Relaxed structures from a DFT study of Mg on S's site in free-standing monolayer 2H-MoS2

They can include metastable forms and reference structures, such as a clean host or a free molecule. Learned potentials proposed many of the starting structures, and made any amorphous part.

A slab (MgMo36S71, charge +2), relaxed in r2SCAN+rVV10:
108
Lattice="19.0338 0 0 -9.5169 16.4837 0 0 0 19" pbc="T T F"
S -0.005 1.834 7.511
S 1.604 4.573 7.55
S 7.945 15.556 7.55
S 3.186 1.848 7.572
S 6.343 1.847 7.624
S 9.517 1.84 7.623
S 12.691 1.843 7.61
S 15.868 1.862 7.561
S -1.609 4.557 7.562
S 4.77 4.579 7.621
S 7.935 4.583 7.63
S 11.101 4.584 7.625
S 14.268 4.583 7.612
S -3.181 7.318 7.611
S -0.003 7.321 7.597
S 3.182 7.318 7.611
S 6.351 7.325 7.627
S 9.518 7.325 7.631
S 12.684 7.325 7.626
S -4.766 10.069 7.623
S -1.592 10.07 7.61
S 1.589 10.069 7.608
S 4.766 10.069 7.62
S 7.935 10.068 7.627
S 11.102 10.067 7.629
S -6.359 12.814 7.624
S -3.181 12.819 7.616
S -0.002 12.822 7.61
S 3.177 12.819 7.608
S 6.356 12.816 7.611
S 9.523 12.81 7.621
S -7.938 15.548 7.572
S -4.761 15.569 7.613
S -1.59 15.575 7.615
S 1.585 15.574 7.609
S 4.761 15.572 7.596
Mo 0 0.039 9.062
Mo 3.144 0.016 9.142
Mo 15.897 0.024 9.12
Mo -1.551 2.727 9.093
Mo 1.552 2.728 9.062
Mo -0.003 5.451 9.121
Mo 6.337 0.009 9.173
Mo 9.518 0.004 9.172
Mo 12.698 0.008 9.159
Mo 4.749 2.757 9.179
Mo 7.93 2.752 9.186
Mo 11.109 2.751 9.178
Mo 14.292 2.751 9.162
Mo 3.164 5.476 9.162
Mo 6.347 5.497 9.187
Mo 9.519 5.495 9.189
Mo 12.69 5.494 9.181
Mo 15.867 5.478 9.163
Mo -1.589 8.23 9.161
Mo 1.587 8.229 9.159
Mo 4.759 8.236 9.179
Mo 7.932 8.241 9.188
Mo 11.104 8.239 9.189
Mo 14.276 8.234 9.179
Mo -3.175 10.986 9.172
Mo 0 10.984 9.164
Mo 3.175 10.987 9.168
Mo 6.35 10.992 9.178
Mo 9.517 10.985 9.186
Mo 12.685 10.987 9.186
Mo -4.77 13.738 9.173
Mo -1.591 13.739 9.168
Mo 1.59 13.739 9.163
Mo 4.77 13.742 9.159
Mo 11.09 13.74 9.18
Mo 7.943 13.752 9.161
S 3.111 1.826 10.716
S 6.339 1.834 10.734
S 9.523 1.83 10.735
S 12.708 1.83 10.723
S 15.934 1.831 10.679
S -1.55 4.515 10.679
S 1.537 4.51 10.679
S 4.753 4.588 10.732
S 7.933 4.58 10.746
S 11.109 4.576 10.742
S 14.284 4.573 10.727
S -3.162 7.31 10.724
S -0.002 7.287 10.697
S 3.16 7.31 10.723
S 6.342 7.329 10.743
S 9.518 7.325 10.748
S 12.695 7.322 10.742
S -4.754 10.068 10.735
S -1.583 10.063 10.72
S 1.584 10.064 10.718
S 4.756 10.075 10.731
S 7.927 10.074 10.743
S 11.103 10.071 10.746
S -6.35 12.824 10.734
S -3.176 12.822 10.726
S 0.002 12.82 10.719
S 3.18 12.827 10.718
S 6.352 12.839 10.722
S 9.506 12.821 10.732
S -7.957 15.625 10.717
S -4.78 15.58 10.713
S -1.589 15.57 10.726
S 1.597 15.57 10.72
S 4.79 15.589 10.696
S 7.965 15.644 10.678
Mg 0.739 1.407 11.489

A slab (MgMo36S71, charge +2, net moment 2 μB), relaxed in r2SCAN+rVV10:
108
Lattice="19.0338 0 0 -9.5169 16.4837 0 0 0 19" pbc="T T F"
S 0.007 1.828 7.588
S 3.198 1.828 7.633
S 1.6 4.617 7.598
S -7.919 15.55 7.637
S 7.907 15.538 7.6
S 6.345 1.844 7.695
S 9.521 1.84 7.702
S 12.701 1.844 7.696
S 15.882 1.857 7.654
S -1.598 4.548 7.655
S 4.772 4.579 7.68
S 7.94 4.579 7.7
S 11.112 4.58 7.707
S 14.282 4.575 7.703
S -3.177 7.309 7.697
S -0.008 7.333 7.667
S 3.181 7.334 7.671
S 6.354 7.325 7.69
S 9.526 7.321 7.703
S 12.693 7.318 7.708
S -4.764 10.066 7.704
S -1.597 10.073 7.688
S 1.583 10.077 7.678
S 4.762 10.071 7.682
S 7.936 10.067 7.69
S 11.107 10.066 7.701
S -6.357 12.815 7.696
S -3.183 12.821 7.694
S -0.009 12.825 7.687
S 3.167 12.821 7.677
S 6.343 12.809 7.671
S 9.524 12.81 7.682
S -4.761 15.569 7.688
S -1.592 15.576 7.694
S 1.58 15.577 7.687
S 4.748 15.57 7.666
Mo 1.574 2.791 9.101
Mo 9.468 16.479 9.107
Mo 3.149 0.014 9.212
Mo 6.334 0.011 9.246
Mo 9.514 0.003 9.249
Mo 12.696 0.003 9.236
Mo 15.883 0.008 9.193
Mo -1.519 2.705 9.189
Mo 14.303 2.744 9.249
Mo 4.745 2.757 9.236
Mo 0.003 5.471 9.194
Mo 3.17 5.493 9.214
Mo 6.347 5.498 9.247
Mo -1.586 8.234 9.238
Mo 1.587 8.239 9.224
Mo 4.759 8.24 9.237
Mo -3.177 10.99 9.25
Mo -0.005 10.987 9.236
Mo 3.173 10.988 9.232
Mo 6.346 10.99 9.237
Mo 9.515 10.986 9.248
Mo -4.773 13.74 9.247
Mo -1.593 13.74 9.245
Mo 1.585 13.741 9.235
Mo 4.761 13.737 9.224
Mo 7.93 13.74 9.215
Mo 11.087 13.745 9.239
Mo 11.114 2.749 9.258
Mo 7.931 2.751 9.256
Mo -3.156 5.472 9.25
Mo 9.521 5.492 9.26
Mo 12.7 5.488 9.264
Mo 7.935 8.24 9.25
Mo 11.107 8.239 9.261
Mo 14.279 8.231 9.259
Mo 12.686 10.988 9.258
S 1.553 4.54 10.745
S 7.944 15.616 10.747
S 3.087 1.845 10.771
S 6.327 1.839 10.8
S 9.52 1.831 10.807
S 12.713 1.824 10.801
S 15.95 1.809 10.765
S -1.523 4.51 10.764
S 4.746 4.588 10.786
S 7.928 4.581 10.81
S 11.11 4.575 10.816
S 14.296 4.566 10.811
S -3.154 7.309 10.802
S 0.004 7.3 10.768
S 3.165 7.316 10.78
S 6.341 7.329 10.799
S 9.517 7.326 10.811
S 12.696 7.322 10.816
S -4.756 10.071 10.808
S -1.584 10.067 10.794
S 1.586 10.067 10.783
S 4.756 10.075 10.789
S 7.926 10.075 10.8
S 11.099 10.075 10.811
S -6.36 12.833 10.802
S -3.181 12.826 10.8
S -0.001 12.821 10.79
S 3.177 12.824 10.783
S 6.348 12.832 10.78
S 9.503 12.827 10.788
S -7.987 15.639 10.772
S -4.785 15.584 10.784
S -1.595 15.573 10.8
S 1.592 15.568 10.793
S 4.782 15.576 10.767
Mg 0.596 1.498 11.412

A slab (MgMo36S71, net moment 2 μB), relaxed in r2SCAN+rVV10:
108
Lattice="19.0338 0 0 -9.5169 16.4837 0 0 0 19" pbc="T T F"
S 0 1.831 7.676
S 3.213 1.82 7.716
S 15.822 1.821 7.716
S -1.596 4.62 7.716
S 1.597 4.619 7.716
S -7.901 15.538 7.716
S 7.9 15.538 7.715
S 6.356 1.836 7.801
S 9.517 1.835 7.819
S 12.679 1.835 7.801
S 4.768 4.584 7.798
S 7.935 4.581 7.822
S 11.1 4.581 7.822
S 14.266 4.584 7.798
S -3.181 7.334 7.801
S 0 7.349 7.783
S 3.181 7.333 7.801
S 6.349 7.328 7.822
S 9.517 7.326 7.829
S 12.686 7.328 7.822
S -4.761 10.072 7.819
S -1.589 10.08 7.809
S 1.589 10.079 7.809
S 4.761 10.071 7.819
S 7.932 10.069 7.822
S 11.103 10.069 7.822
S -6.343 12.809 7.802
S -3.168 12.815 7.809
S 0 12.821 7.812
S 3.168 12.815 7.808
S 6.343 12.809 7.801
S 9.517 12.81 7.798
S -4.738 15.557 7.784
S -1.579 15.567 7.809
S 1.58 15.567 7.808
S 4.739 15.556 7.783
Mo 1.595 2.751 9.201
Mo 17.441 2.752 9.202
Mo 9.516 16.474 9.2
Mo 3.163 0.006 9.299
Mo 15.871 0.005 9.298
Mo 4.747 2.743 9.336
Mo 14.288 2.743 9.336
Mo -3.163 5.486 9.336
Mo 0 5.484 9.299
Mo 3.163 5.486 9.336
Mo -7.933 13.749 9.336
Mo 7.933 13.749 9.336
Mo 6.344 0.001 9.354
Mo 9.517 0 9.37
Mo 12.69 0.001 9.353
Mo 7.928 2.747 9.373
Mo 11.107 2.747 9.373
Mo 6.342 5.493 9.371
Mo 9.517 5.494 9.383
Mo 12.692 5.493 9.372
Mo -4.756 8.239 9.373
Mo -1.587 8.24 9.354
Mo 1.587 8.24 9.354
Mo 4.756 8.239 9.373
Mo 7.93 8.242 9.383
Mo 11.104 8.242 9.383
Mo -6.346 10.992 9.374
Mo -3.172 10.989 9.37
Mo 0 10.988 9.367
Mo 3.172 10.989 9.37
Mo 6.346 10.992 9.373
Mo 9.517 10.993 9.372
Mo -4.76 13.737 9.354
Mo -1.587 13.737 9.367
Mo 1.587 13.737 9.367
Mo 4.76 13.736 9.353
S 3.088 1.826 10.853
S 6.321 1.83 10.911
S 9.518 1.83 10.928
S 12.714 1.83 10.911
S 15.948 1.825 10.852
S -1.538 4.509 10.852
S 1.539 4.507 10.851
S 4.737 4.567 10.902
S 7.924 4.575 10.933
S 11.111 4.575 10.933
S 14.297 4.566 10.902
S -3.158 7.305 10.911
S 0 7.298 10.886
S 3.159 7.305 10.911
S 6.338 7.322 10.933
S 9.517 7.326 10.94
S 12.696 7.322 10.933
S -4.756 10.074 10.928
S -1.584 10.065 10.92
S 1.585 10.065 10.92
S 4.757 10.074 10.928
S 7.931 10.081 10.933
S 11.103 10.081 10.933
S -6.356 12.843 10.911
S -3.178 12.826 10.92
S 0 12.821 10.923
S 3.179 12.826 10.92
S 6.356 12.842 10.911
S 9.517 12.845 10.902
S -7.969 15.646 10.851
S -4.783 15.582 10.887
S -1.593 15.571 10.92
S 1.594 15.57 10.92
S 4.783 15.582 10.886
S 7.968 15.644 10.851
Mg 0.003 1.826 11.324

A slab (MgMo36S71), relaxed in r2SCAN+rVV10:
108
Lattice="19.0338 0 0 -9.5169 16.4837 0 0 0 19" pbc="T T F"
S 0.004 1.84 7.666
S 3.255 1.803 7.671
S 15.798 1.817 7.682
S -1.587 4.569 7.743
S 1.606 4.638 7.698
S 4.727 15.542 7.749
S 7.94 15.561 7.736
S 6.375 1.83 7.761
S 9.52 1.83 7.781
S 12.666 1.83 7.767
S 4.787 4.597 7.758
S 7.949 4.589 7.788
S 11.108 4.589 7.796
S 14.275 4.587 7.789
S -3.177 7.307 7.809
S -0.003 7.325 7.782
S 3.19 7.339 7.78
S 6.362 7.344 7.797
S 9.528 7.342 7.812
S 12.692 7.334 7.817
S -4.767 10.07 7.822
S -1.596 10.061 7.805
S 1.584 10.066 7.793
S 4.769 10.079 7.8
S 7.943 10.088 7.814
S 11.104 10.087 7.824
S -6.365 12.831 7.812
S -3.18 12.806 7.8
S -0.009 12.804 7.79
S 3.164 12.804 7.783
S 6.356 12.822 7.793
S 9.52 12.837 7.812
S -4.747 15.549 7.764
S -7.963 15.59 7.762
S -1.584 15.554 7.778
S 1.571 15.554 7.773
Mo 1.663 2.747 9.138
Mo 17.394 2.633 9.201
Mo 3.178 0.028 9.285
Mo 6.347 0 9.323
Mo 15.843 0.001 9.276
Mo 18.956 0.098 9.277
Mo 4.776 2.748 9.292
Mo 7.938 2.748 9.335
Mo 11.102 2.744 9.34
Mo 14.269 2.731 9.312
Mo 0.022 5.464 9.298
Mo 3.188 5.49 9.308
Mo 6.358 5.501 9.337
Mo 15.875 5.458 9.342
Mo 1.59 8.229 9.34
Mo 3.171 10.983 9.349
Mo -4.763 13.742 9.349
Mo -1.59 13.73 9.346
Mo 1.58 13.727 9.338
Mo 4.751 13.733 9.331
Mo 7.931 13.768 9.348
Mo -0.004 16.478 9.334
Mo 3.16 16.477 9.318
Mo 9.525 5.5 9.356
Mo 12.694 5.491 9.358
Mo -4.753 8.232 9.375
Mo -1.584 8.222 9.355
Mo 4.765 8.245 9.352
Mo 7.938 8.253 9.366
Mo 11.108 8.25 9.376
Mo -6.349 11.004 9.378
Mo -3.174 10.983 9.366
Mo -0.002 10.977 9.353
Mo 6.349 11.001 9.36
Mo 9.518 11.01 9.376
Mo -7.948 13.78 9.356
S 3.128 1.845 10.821
S -1.525 4.433 10.848
S 1.581 4.493 10.836
S -7.985 15.704 10.849
S 6.335 1.833 10.875
S 9.516 1.825 10.893
S 12.694 1.819 10.881
S 15.885 1.788 10.85
S 14.287 4.549 10.892
S 4.764 4.567 10.865
S 7.933 4.575 10.899
S 11.107 4.569 10.908
S -3.154 7.286 10.913
S 0.009 7.281 10.881
S 3.174 7.304 10.89
S 6.347 7.324 10.908
S 9.519 7.327 10.922
S 12.695 7.317 10.926
S -4.757 10.074 10.927
S -1.582 10.057 10.913
S 1.587 10.057 10.903
S 4.758 10.076 10.909
S 7.929 10.088 10.925
S 11.102 10.088 10.933
S -3.176 12.827 10.909
S -0.001 12.816 10.901
S 3.169 12.821 10.895
S 6.342 12.848 10.902
S -6.357 12.861 10.916
S 9.512 12.863 10.918
S -4.776 15.593 10.872
S -1.593 15.57 10.891
S 1.585 15.564 10.886
S 4.758 15.574 10.861
S 7.913 15.662 10.873
Mg 0.139 2.317 11.334

A slab (MgMo36S71, charge +1, net moment 1 μB), relaxed in r2SCAN+rVV10:
108
Lattice="19.0338 0 0 -9.5169 16.4837 0 0 0 19" pbc="T T F"
S 0.001 1.837 7.602
S 3.218 1.823 7.618
S 15.817 1.823 7.618
S 6.36 1.834 7.698
S 9.518 1.833 7.712
S 12.675 1.834 7.699
S -1.598 4.604 7.655
S 1.599 4.605 7.655
S 4.77 4.591 7.708
S 7.936 4.587 7.721
S 11.099 4.587 7.721
S 14.265 4.591 7.709
S -3.184 7.322 7.725
S 0 7.326 7.716
S 3.185 7.322 7.725
S 6.352 7.335 7.733
S 9.518 7.336 7.737
S 12.683 7.335 7.733
S -4.767 10.073 7.736
S -1.591 10.065 7.726
S 1.591 10.065 7.726
S 4.769 10.073 7.735
S 7.937 10.08 7.741
S 11.099 10.08 7.741
S -6.36 12.822 7.728
S -3.175 12.81 7.719
S 0 12.809 7.718
S 3.177 12.81 7.719
S 6.361 12.822 7.727
S 9.518 12.824 7.734
S -7.96 15.569 7.679
S -4.751 15.554 7.694
S -1.582 15.561 7.707
S 1.583 15.561 7.706
S 4.752 15.554 7.694
S 7.961 15.568 7.678
Mo 1.62 2.711 9.118
Mo 17.416 2.711 9.12
Mo 3.157 0.014 9.218
Mo 15.878 0.014 9.218
Mo 0.001 0.078 9.208
Mo 4.758 2.743 9.241
Mo 14.277 2.743 9.241
Mo 0 5.465 9.235
Mo 6.344 0.001 9.254
Mo 12.691 0.001 9.254
Mo 7.932 2.748 9.269
Mo 11.104 2.748 9.269
Mo 3.176 5.478 9.264
Mo 6.349 5.495 9.279
Mo 9.518 5.498 9.284
Mo 12.686 5.495 9.279
Mo 15.86 5.477 9.264
Mo -1.588 8.228 9.278
Mo 1.59 8.228 9.277
Mo 4.762 8.239 9.29
Mo 7.933 8.247 9.296
Mo 11.102 8.247 9.296
Mo 14.273 8.238 9.291
Mo -6.35 10.998 9.293
Mo -3.174 10.985 9.284
Mo 0.001 10.98 9.279
Mo 3.176 10.985 9.284
Mo 6.351 10.998 9.293
Mo 9.518 11 9.299
Mo -4.763 13.738 9.269
Mo -1.587 13.733 9.27
Mo 1.589 13.733 9.269
Mo 4.765 13.738 9.269
Mo -7.942 13.762 9.28
Mo 7.943 13.762 9.279
Mo 0.001 16.482 9.264
S 3.121 1.821 10.769
S 6.333 1.829 10.812
S 9.518 1.827 10.823
S 12.702 1.828 10.812
S 15.913 1.821 10.769
S -1.552 4.49 10.794
S 1.554 4.491 10.793
S 4.76 4.562 10.816
S 7.931 4.572 10.834
S 11.104 4.572 10.834
S 14.275 4.561 10.816
S -3.168 7.304 10.833
S 0.001 7.291 10.814
S 3.17 7.304 10.833
S 6.345 7.321 10.846
S 9.517 7.325 10.85
S 12.689 7.321 10.847
S -4.759 10.076 10.845
S -1.585 10.062 10.836
S 1.587 10.062 10.835
S 4.76 10.076 10.844
S -6.351 12.846 10.836
S -3.175 12.826 10.83
S 0.001 12.82 10.827
S 3.176 12.826 10.829
S 6.352 12.846 10.836
S 9.517 12.846 10.845
S -4.778 15.585 10.798
S -1.591 15.57 10.818
S 1.593 15.57 10.818
S 4.78 15.584 10.798
S -7.957 15.66 10.791
S 7.958 15.659 10.79
S 7.931 10.081 10.854
S 11.104 10.081 10.854
Mg 0.003 2.499 11.398

A slab (MgMo36S71, charge +1, net moment 3 μB), relaxed in r2SCAN+rVV10:
108
Lattice="19.0338 0 0 -9.5169 16.4837 0 0 0 19" pbc="T T F"
S -0.003 1.83 7.671
S 3.212 1.817 7.701
S 15.818 1.818 7.703
S -1.599 4.619 7.704
S 1.594 4.62 7.702
S -7.901 15.536 7.702
S 7.896 15.536 7.702
S 6.355 1.833 7.779
S 9.515 1.832 7.794
S 12.675 1.833 7.78
S 4.766 4.583 7.776
S 7.932 4.579 7.796
S 11.098 4.579 7.796
S 14.264 4.582 7.777
S -3.184 7.333 7.78
S 3.179 7.333 7.779
S 6.346 7.326 7.796
S 9.515 7.324 7.802
S 12.683 7.326 7.797
S -0.002 7.35 7.765
S -4.763 10.07 7.794
S -1.591 10.079 7.786
S 1.586 10.079 7.786
S 4.758 10.07 7.794
S 7.929 10.068 7.796
S 11.101 10.067 7.796
S -6.344 12.806 7.779
S -3.169 12.813 7.785
S -0.002 12.819 7.789
S 3.165 12.813 7.785
S 6.339 12.806 7.779
S 9.515 12.808 7.776
S -4.738 15.553 7.764
S -1.581 15.564 7.785
S 1.577 15.564 7.785
S 4.733 15.553 7.764
Mo 1.593 2.751 9.182
Mo 17.438 2.75 9.186
Mo 9.515 16.472 9.183
Mo 3.165 0.002 9.278
Mo 6.344 -0.001 9.33
Mo 12.685 -0.001 9.331
Mo 15.864 0.001 9.279
Mo 4.747 2.742 9.313
Mo 7.927 2.746 9.347
Mo 11.103 2.746 9.348
Mo 14.283 2.741 9.315
Mo -3.166 5.486 9.315
Mo -0.002 5.486 9.28
Mo 3.162 5.486 9.314
Mo 6.34 5.492 9.345
Mo 12.689 5.492 9.346
Mo -1.59 8.241 9.331
Mo 1.585 8.241 9.331
Mo 4.755 8.238 9.347
Mo 14.274 8.238 9.348
Mo -3.174 10.988 9.345
Mo -0.002 10.987 9.343
Mo 3.17 10.988 9.345
Mo 6.343 10.989 9.347
Mo 9.515 10.99 9.345
Mo 12.686 10.989 9.348
Mo -7.935 13.745 9.314
Mo -4.761 13.733 9.33
Mo -1.588 13.735 9.342
Mo 1.584 13.735 9.342
Mo 4.756 13.733 9.33
Mo 7.93 13.745 9.314
Mo -0.002 16.481 9.345
Mo 9.515 5.492 9.355
Mo 7.928 8.24 9.355
Mo 11.101 8.24 9.355
S 3.089 1.824 10.828
S 15.94 1.823 10.83
S -1.542 4.51 10.83
S 1.539 4.51 10.829
S -7.968 15.64 10.829
S 7.963 15.639 10.829
S 6.321 1.829 10.884
S 9.514 1.828 10.901
S 12.708 1.829 10.885
S 4.738 4.566 10.876
S 7.923 4.574 10.904
S 11.106 4.574 10.904
S 14.291 4.566 10.877
S -3.163 7.307 10.886
S -0.002 7.301 10.862
S 3.159 7.306 10.885
S 6.337 7.321 10.904
S 9.515 7.324 10.91
S 12.692 7.321 10.905
S -4.759 10.072 10.901
S -1.587 10.066 10.895
S 1.583 10.066 10.895
S 4.755 10.072 10.901
S 7.929 10.078 10.904
S 11.1 10.078 10.904
S -6.357 12.838 10.885
S -3.179 12.823 10.895
S -0.002 12.819 10.897
S 3.174 12.823 10.895
S 6.352 12.838 10.885
S 9.515 12.84 10.876
S -4.781 15.578 10.861
S -1.594 15.568 10.894
S 1.59 15.568 10.895
S 4.776 15.578 10.862
Mg 0.006 1.827 11.329

A slab (MgMo36S71, charge +1, net moment 1 μB), relaxed in HSE06:
108
Lattice="18.902 0 0 -9.451 16.3696 0 0 0 19" pbc="T T F"
S 0 1.824 7.609
S 3.193 1.812 7.624
S 15.71 1.813 7.625
S 6.315 1.821 7.7
S 9.451 1.821 7.711
S 12.588 1.821 7.7
S -1.588 4.573 7.658
S 1.588 4.574 7.658
S 4.736 4.559 7.711
S 7.88 4.555 7.721
S 11.022 4.555 7.721
S 14.167 4.559 7.711
S -3.162 7.271 7.725
S 0 7.277 7.714
S 3.162 7.271 7.724
S 6.307 7.284 7.732
S 9.451 7.285 7.735
S 12.595 7.284 7.732
S -4.735 10.003 7.734
S -1.58 9.997 7.724
S 1.58 9.997 7.724
S 4.735 10.004 7.733
S 7.881 10.01 7.739
S 11.021 10.01 7.739
S -6.316 12.734 7.726
S -3.154 12.722 7.718
S 0 12.722 7.716
S 3.154 12.722 7.717
S 6.317 12.734 7.726
S 9.451 12.736 7.733
S -4.72 15.448 7.695
S 4.72 15.448 7.695
S -7.908 15.461 7.682
S -1.572 15.454 7.706
S 1.572 15.454 7.706
S 7.908 15.461 7.682
Mo 1.606 2.696 9.118
Mo 17.297 2.695 9.12
Mo 3.134 0.014 9.214
Mo 6.299 0.002 9.247
Mo 12.603 0.002 9.246
Mo 15.769 0.014 9.214
Mo 0 0.073 9.205
Mo 4.725 2.724 9.236
Mo 14.178 2.724 9.236
Mo 0 5.43 9.229
Mo 7.876 2.729 9.261
Mo 11.026 2.729 9.261
Mo 3.153 5.441 9.258
Mo 15.749 5.44 9.258
Mo 6.305 5.457 9.271
Mo 9.451 5.459 9.275
Mo 12.598 5.457 9.271
Mo -1.578 8.173 9.268
Mo 1.578 8.173 9.268
Mo 4.728 8.182 9.281
Mo 7.877 8.19 9.286
Mo 11.025 8.19 9.286
Mo 14.174 8.182 9.281
Mo -6.307 10.921 9.283
Mo -3.153 10.91 9.274
Mo 0 10.905 9.269
Mo 3.153 10.91 9.273
Mo 6.307 10.922 9.283
Mo 9.451 10.923 9.289
Mo -4.731 13.643 9.26
Mo -1.577 13.639 9.26
Mo 1.577 13.639 9.26
Mo 4.731 13.643 9.26
Mo -7.888 13.666 9.272
Mo 7.888 13.666 9.272
Mo 0 16.368 9.256
S 3.103 1.809 10.759
S 6.29 1.816 10.797
S 9.451 1.814 10.807
S 12.612 1.816 10.797
S 15.798 1.808 10.76
S -1.542 4.467 10.78
S 1.543 4.468 10.779
S 4.727 4.531 10.802
S 7.876 4.541 10.818
S 11.026 4.541 10.818
S 14.175 4.531 10.802
S 0 7.244 10.797
S -3.147 7.256 10.817
S 3.148 7.257 10.816
S 6.301 7.271 10.829
S 9.451 7.274 10.832
S 12.601 7.271 10.829
S -4.726 10.007 10.827
S -1.575 9.994 10.818
S 1.575 9.994 10.817
S 4.727 10.007 10.826
S 7.876 10.011 10.836
S 11.026 10.011 10.836
S -3.153 12.738 10.812
S 0 12.731 10.809
S 3.154 12.738 10.812
S -6.306 12.755 10.819
S 6.306 12.755 10.819
S 9.451 12.754 10.829
S -7.899 15.546 10.778
S -4.745 15.476 10.783
S -1.58 15.462 10.801
S 1.581 15.462 10.801
S 4.745 15.476 10.782
S 7.899 15.545 10.778
Mg 0.005 2.438 11.391

A slab (MgMo36S71, net moment 2 μB), relaxed in HSE06:
108
Lattice="18.902 0 0 -9.451 16.3696 0 0 0 19" pbc="T T F"
S 0 1.819 7.682
S 3.191 1.808 7.717
S 15.713 1.808 7.717
S -1.585 4.587 7.717
S 1.586 4.587 7.717
S -7.846 15.431 7.718
S 7.847 15.431 7.717
S 6.311 1.822 7.795
S 9.451 1.821 7.809
S 12.592 1.822 7.794
S 7.879 4.549 7.812
S 11.023 4.549 7.811
S 4.734 4.552 7.793
S 14.168 4.552 7.792
S -3.158 7.282 7.794
S 0 7.295 7.779
S 3.158 7.282 7.794
S 6.304 7.277 7.812
S 9.451 7.275 7.817
S 12.598 7.277 7.812
S -4.728 10.002 7.81
S -1.577 10.009 7.8
S 1.577 10.009 7.8
S 4.728 10.002 7.809
S 7.876 10 7.812
S 11.026 10 7.812
S -6.299 12.722 7.795
S -3.147 12.727 7.801
S 0 12.732 7.803
S 3.147 12.727 7.8
S 6.299 12.721 7.794
S 9.451 12.722 7.793
S 4.708 15.45 7.779
S -4.708 15.45 7.781
S -1.57 15.459 7.801
S 1.569 15.459 7.8
Mo 1.587 2.735 9.198
Mo 17.317 2.734 9.199
Mo 9.45 16.357 9.198
Mo 3.142 0.005 9.292
Mo 6.301 0.001 9.34
Mo 12.602 0.001 9.339
Mo 15.76 0.005 9.291
Mo 4.716 2.725 9.325
Mo 14.186 2.725 9.324
Mo -3.142 5.45 9.324
Mo 0 5.447 9.291
Mo 3.143 5.45 9.324
Mo -1.576 8.184 9.339
Mo 1.576 8.184 9.339
Mo 0 10.912 9.35
Mo -4.727 13.641 9.34
Mo 1.576 13.642 9.35
Mo 4.727 13.641 9.339
Mo -7.878 13.651 9.325
Mo 7.878 13.651 9.324
Mo 9.451 0 9.353
Mo 7.873 2.728 9.356
Mo 11.029 2.728 9.355
Mo 6.299 5.455 9.354
Mo 9.451 5.456 9.363
Mo 12.603 5.455 9.354
Mo -4.724 8.182 9.356
Mo 4.724 8.182 9.355
Mo 7.876 8.185 9.363
Mo 11.027 8.185 9.363
Mo -6.302 10.915 9.356
Mo -3.15 10.913 9.353
Mo 3.15 10.913 9.352
Mo 6.302 10.915 9.355
Mo 9.451 10.915 9.355
Mo -1.576 13.642 9.35
S 3.076 1.814 10.838
S 15.826 1.813 10.837
S -1.533 4.485 10.837
S 1.534 4.485 10.837
S -7.909 15.528 10.838
S 7.908 15.526 10.837
S 6.281 1.818 10.889
S 9.452 1.817 10.902
S 12.622 1.817 10.888
S 4.708 4.537 10.881
S 7.87 4.544 10.906
S 11.032 4.544 10.906
S 14.194 4.537 10.88
S -3.139 7.258 10.888
S 0 7.251 10.866
S 3.139 7.258 10.888
S 6.295 7.272 10.906
S 9.451 7.275 10.912
S 12.607 7.272 10.906
S -4.724 10.004 10.902
S -1.574 9.997 10.895
S 1.574 9.997 10.895
S 4.724 10.004 10.902
S 7.876 10.01 10.906
S 11.026 10.01 10.907
S -6.31 12.75 10.889
S -3.155 12.736 10.896
S 0 12.732 10.897
S 3.155 12.736 10.895
S 6.31 12.75 10.888
S 9.451 12.752 10.881
S -4.746 15.472 10.867
S -1.581 15.462 10.896
S 1.582 15.462 10.895
S 4.746 15.472 10.865
Mg 0.005 1.818 11.318
